Simulation summary

non-spin-polarized r2SCAN+rVV10//rev-vdW-DF2 gives the elementary step HCO* → CH* + O* on the NiAl(100) surface (remark: the same calculation in rev-vdW-DF2 missed its lab check; these minima needn't be the lowest) a forward barrier from the local minimum just before the transition state of 0.458 eV and a reverse barrier from the local minimum just after the transition state of 1.510 eV.